Calculated properties

[r2SCAN] amorphous InGaZnO4, O atom (bonded to 2 In and 2 Zn; 2.72 Å from the defect) at an O vacancy holding one H (charge +1; as H on metal; the missing O was bonded to 3 In and 1 Zn; nearest metals Zn at 1.9 Å, In at 2.0 Å, In at 2.4 Å, In at 2.4 Å and Ga at 3.5 Å) (remark: such values missed their lab check; a learned potential made the glass): ¹⁷O C_Q = 2.19 MHz, electric-field-gradient (EFG) asymmetry η = 0.42
[ωB97M-V//ωB97X-D3(BJ)] dissociative attachment process e + SnF4 → F⁻ + SnF3 in the gas phase (remark: not checked against measurements): thermodynamic threshold energy at 0 K = 1.17 eV
[r²SCAN+rVV10 on rescaled rev-vdW-DF2 geometries] Si-terminated NbSi2(10-12) with one Nb atom 4.1 Å below the surface replaced by In (remark: the same calculation in rev-vdW-DF2 missed its lab check on pure metals): substitutional incorporation energy (In source: gaseous InH3 minus 3/2 H2, Nb sink: crystalline Nb) = 2.37 eV
[HSE06 on r²SCAN geometries] GaAs (space group F-43m), Be on Ga's site at the As core of the 30° Shockley partial, Burgers vector 1/6⟨112⟩, line along ⟨110⟩, glide plane (111), core structure: glide set, with its core atoms paired along the line, one defect per 16.0 Å of line (remark: not checked against measurements): ground-state charge of the core-segregated defect with E_F at the middle of the band gap = -1 e, ground-state charge of the defect in bulk material away from the dislocation, E_F at the middle of the band gap = -1 e
[r²SCAN+rVV10] vacuum-separated Hf0.5Zr0.5O2 (001) slab containing 6 cation planes and constructed from the tetragonal structure (space group P42/nmc), Miller indices referred to a 3.6 × 3.6 × 5.2 Å cell, alternating Hf and Zr planes, 1 O adsorbed as peroxide per 26 Å² cell on each surface (remark: the same calculation in HSE06 missed its lab check; the k-mesh can miss a band edge): ionisation energy I from bulk E_v (mean of top and bottom faces) = 8.20 eV
[rev-vdW-DF2] CCHCCCH(C)O(ads) → CCHCC(ads) + CCHO(ads) on Ru(10-15) (remark: not checked against measurements): reaction energy for separately adsorbed reactants and products = -1.11 eV
[r²SCAN-D4/SMD//B3LYP-D4] the aqueous cleavage of the Si-H bond of Si(SiH3)(NH2)(OH)-H (a cluster model of silicon with nitrogen) by F⁻, 3 further explicit waters, etchant at 1 mol/L, an alternative to the lowest path found, associative path (remark: this method missed its lab check): Gibbs energy of activation at 25 °C taken as the largest increase from the reactants or any preceding minimum = 67.6 kJ mol⁻¹
[CCSD(T)//ωB97X-D3(BJ)] gas-phase ion-pair formation e⁻ + ZnH(tBu) → ZnH⁻ + tBu⁺ + e⁻ (remark: not checked against measurements): thermodynamic threshold energy at 0 K = 8.76 eV
[DLPNO-CCSD(T)/CBS//B3LYP-D4 plus ωB97M-V/SMD solvation] aqueous reaction Si(NH2)3(N(SiH3)2) + H2SO4 → Si(NH2)3(OS(O)2(OH)) + SiH3(NHSiH3), 1 M in pure H2O, no dissociation, no explicit solvent waters (remark: checked against only a few measurements): change in Gibbs energy on reaction at 25 °C = -118.1 kJ mol⁻¹
[r²SCAN-D4//ωB97X-D3(BJ)] gas-phase dissociation VO(OMe)3 → VO(OMe)2 + OCH3 (remark: not checked against measurements): bond dissociation energy (BDE) at 0 K = 3.81 eV
[scalar-relativistic r²SCAN] isolated As⁰–Tl⁰ atom pair, lowest-energy state found, μ > 0 for Tl(δ+) polarity: μ(R = 2.4 Å) = 2.40 D
[r²SCAN+rVV10] polar orthorhombic (Pca21) HfO2 with Al on 6.25% of the cation sites and compensating vacancies on 1.56% of the O sites, with the dopants filling adjacent cation planes in turn, normal to the polar phase's c axis, stress-free, Hf30Al2O63 cell, uniform polarization reversal with oxygen crossing the cation planes, through Pbcm (remark: not checked against measurements): ferroelectric switching barrier = 137.3 meV per formula unit, ΔE(reversed − initial), same dopant site occupancy = -0.1 meV per formula unit, switched charge density along c divided by two (P_s) = 70.2 μC/cm²
[r2SCAN] amorphous multicomponent oxide with In, Ga and Zn cations in a mole ratio of 3:1:1, In atom (bonded to 6 O; to 5 O without the defect; 2.65 Å from the defect) at interstitial H (charge -1; as a hydroxyl; nearest metals Zn at 2.5 Å, Ga at 2.5 Å, Zn at 2.5 Å, In at 2.6 Å and In at 2.8 Å) (remark: such values missed their lab check, which had only other elements; a learned potential made the glass; it may ionize in a larger cell; metals trap two of the electrons, and in HSE06 such forms are almost never as stable as charge +1; includes a lasting rearrangement of the glass; the sign means little, as η is near 1): ¹¹⁵In quadrupolar coupling constant C_Q = -190 MHz, electric-field-gradient (EFG) asymmetry η = 0.96
[HSE06 + transition-state theory with r²SCAN prefactors] H at an interstitial site in amorphous Ga-Zn oxide (Ga:Zn = 2:1 at. ratio), structure 7, 168 atoms per cell (remark: a learned potential made the glass; the activation energy is too high, to judge by measurements): base-10 logarithm of the defect diffusivity in cm²/s at 100 °C, Fermi energy at the conduction band edge, with trapping at charge -1 = -17.1, base-10 logarithm of the defect diffusivity in cm²/s at 200 °C, Fermi energy at the conduction band edge, with trapping at charge -1 = -13.9, base-10 logarithm of the defect diffusivity in cm²/s at 300 °C, Fermi energy at the conduction band edge, with trapping at charge -1 = -11.8, base-10 logarithm of the defect diffusivity in cm²/s at 400 °C, Fermi energy at the conduction band edge, with trapping at charge -1 = -10.3
[PBEsol on rescaled r²SCAN geometries] PtAl (space group P213) (remark: not checked against measurements): bulk Sharvin conductance per unit area in the [100] direction at 300 K = 0.209 ×10¹⁵ S/m²
[PBEsol on rescaled r²SCAN geometries] IrAl (space group Pm-3m, no. 221), freestanding 2.33-nm-thick (110)-oriented thin film, 11 monolayers, 300 K, transport along [1-10] (remark: not checked against measurements): ballistic electrical conductance per unit transverse length = 8.18 G₀/nm, ballistic conductance per unit cross-sectional area = 0.272 ×10¹⁵ S/m², conductance per unit cross section relative to bulk in the ballistic limit = 0.849, CRTA conductivity divided by the bulk value at identical τ = 0.672
[ωB97M(2)//PBE0-D3(BJ)] gas-phase reaction BMe2(OiPr) → BHMe2 + Me2CO (remark: not checked against measurements): reaction enthalpy at 298 K = 194.5 kJ mol⁻¹
[ωB97M-V//ωB97X-D3(BJ)] gas-phase dissociation Zr(OEt)⁺ → Zr⁺ + OEt (remark: not checked against measurements; an atom's spin-orbit lowering may be too small; a structure keeps a stray imaginary mode): 0 K dissociation energy = 5.33 eV
[HISS] Si dangling bond (backed by two O and one Si) with added O near the interface of SiO2 on Si(110), in the amorphous SiO2, 1.4 Å away from interface 1 (remark: one site in one model; shallow levels aren't counted; a lower structure may be missing; the passivant also bonds to other atoms): stable defect charge state q from VBM to CBM of Si = -1 e
[r²SCAN on HSE06 geometries] 4H-carborundum, point defect Y(Si), 4H polytype, charge 0, spin 1/2, on the quasi-cubic site of Si, about Cs symmetry, nucleus: C with 4 Si at 1.86 to 1.90 Å, 2.72 Å from the atom with the most spin, mean of 2 alike (remark: in a test radical the isotropic part was over 25% off the all-electron value): isotropic ¹³C hyperfine coupling constant = 16.3 MHz, dipolar ¹³C hyperfine coupling constant T (A∥ = a_iso + 2T) = 6.92 MHz
[r²SCAN on HSE06 geometries] monoclinic hafnium dioxide, point defect Cr(Hf), charge +1, spin 1/2, about C1 symmetry, nucleus: O with 1 Cr at 1.83 Å and 2 Hf at 2.10 to 2.12 Å, 1.83 Å from the atom with the most spin: C_Q(¹⁷O) = -3.68 MHz, spin-up minus spin-down electron count in the atom's Voronoi cell = -0.013 electrons
[RPBE] a single Mo adatom on Ag(111) (remark: the same calculation in r2SCAN+rVV10 missed its lab check on barriers): activation energy for adatom hopping along the easiest direction = 0.027 eV
[ωB97M-V//r²SCAN+rVV10] OH/H-terminated Si(100)-(2×1) (one of each per dimer, all OH on the same side of the dimer row), reaction OH* + aniline → NHPh* + H2O, surface cell area 1.18 nm² (remark: not checked against measurements): reaction energy with the products still adsorbed, referenced to the separated reactants = -0.36 eV, E(separated products) − E(separated reactants) = 0.22 eV, ΔE_des (gaseous product) = 0.58 eV
[PBEsol + harmonic transition-state theory on rescaled r²SCAN geometries and vibrations] titanium(IV) carbide (space group Fm-3m, no. 225), interstitial hydrogen (H(i)) diffusion, ignoring quantum-mechanical tunneling (remark: not checked against measurements; most of the impurity would be trapped at vacancies, so a measured diffusivity would be lower): log10 diffusivity (m²/s, T = 100 °C) = -8.9, log10 diffusivity (m²/s, T = 400 °C) = -7.8, log10 diffusivity (m²/s, T = 800 °C) = -7.2, Arrhenius activation energy E_a of diffusion at 400 °C = 0.21 eV, log10 D_0 (D_0 in m²/s, T = 400 °C) = -6.2
[r²SCAN+rVV10] La-doped wurtzite GaN with La on 33.3% of cation sites, (0001) film, 0% biaxial strain, one Ga32La16N48 SQS: mass density = 6.301 g/cm^3, effective polar phonon frequency normal to the c axis = 364 cm-1, effective polar phonon frequency along the c axis = 342 cm-1
[a collision-limit estimate on r²SCAN-D4//PBE0-D3(BJ) with Lindemann falloff] gas-phase reaction NiCl2 → NiCl + Cl (remark: not checked against measurements): log10(k_max / s⁻¹) at 300 °C in 100 Pa N2, with k_max an upper bound on the rate constant = -26.0
[rev-vdW-DF2//r²SCAN+rVV10] β-Si3N4(0001) slab capped with 6.0 NH2/nm² and 6.0 NH/nm², etch step (*N)2(*NH)SiF + HCl(g) + NH3(g) → (*N)2SiClF···*NH2 + NH3(g) (HCl adding across the Si-N back bond (to *NH), with NH3 as the proton's relay), cell area 1.50 nm² (remark: r2SCAN+rVV10 missed its lab check on barriers; a higher saddle may lie on the way; the saddle covers only a later part of the step; the saddle covers only part of the step): E_a,rev (from an intermediate) = 1.70 eV
[r²SCAN+rVV10//PBE0-D3(BJ)] the gas-phase reaction Al(CH2CHCH2)(CH3)2 → Al(CH2CHCH)(CH3) + CH4 (remark: not checked against measurements): reaction enthalpy at 298 K = 100.7 kJ mol⁻¹
[transition-state theory on r²SCAN+rVV10] methylated a-SiO2 (SiOCH model) with 2.8 Si-CH3 and 1.4 OH per nm², tricarbonyl(trimethylenemethane)ruthenium adsorbed on a full inhibitor layer of octylphosphonic acid (bound by OctPO3H2 + OH* → PC8H18O3* + H2O; 0.7 per nm²), surface cell area 1.45 nm² (remark: not checked against measurements; one patch of a glass that a learned potential made; the slab may have a lower form; with estimated vibrations): activation energy for molecular desorption from the Arrhenius equation at 250 °C = 0.52 eV, base-10 logarithm of the Arrhenius A factor for non-dissociative desorption in s⁻¹ at 250 °C = 17.6, lg(k_des/s⁻¹), molecular desorption, T = 150 °C = 11.3, lg(k_des/s⁻¹), molecular desorption, T = 250 °C = 12.5
[r²SCAN on r²SCAN+rVV10 geometries] amorphous Al2O3 surface at a coverage of 7.2 OH per nm², C atom (bonded to 3 H and C) of intact adsorbed BuOH, surface coverage 0.90 nm⁻² (remark: one small patch, and a learned potential made the glass; the surface is metastable, as it has a lower form): initial-state Bader charge of C (no core hole) = -0.01 e, Bader charge on core-ionised C, counting the hole's positive charge = -1.11 e, screening electrons gained by the adsorbate with the core hole (Bader count, which overstates charge transfer) = 0.06
[scalar-relativistic ωB97M-V] isolated Pd⁰–Sn⁰ atom pair, zero of energy at infinitely separated atoms, lowest electronic state obtained (remark: not checked against measurements): interatomic potential at 0.8 Å = 638.0 eV, interatomic potential at 0.9 Å = 401.1 eV, interatomic potential at 1 Å = 258.5 eV, interatomic potential at 1.1 Å = 168.6 eV, interatomic potential at 1.2 Å = 109.6 eV, interatomic potential at 1.3 Å = 70.36 eV
[dielectric-dependent range-separated hybrid r²SCAN] adatom of H on free-standing monolayer WS2 (2H) under 2% biaxial tension (remark: such values missed their lab check): (0/1-) charge transition level above the VBM = 2.24 eV, (0/1-) charge transition level below the CBM = 0.18 eV, defect level ε(0/-1) with respect to the vacuum level = -4.08 eV